Calculated properties

hexagonal Re [No. 194], freestanding NW (wire axis ∥ [2-1-10], D = 0.97 nm), 14 atoms per period by DFT (r2SCAN) (remark: this method missed its lab check on elements' work functions) -> electron work function 4.66 eV
W2N [I41/amd], free-standing 0.57 nm diameter [100] nanowire, 9 atoms per repeat, as W6N3 by DFT (r2SCAN) (remark: this method missed its lab check on elements' work functions; partly reconstructed from the ideal cut; magnetic here, unlike the bulk, perhaps spuriously; counted from a Fermi level inside its gap) -> electron work function 4.06 eV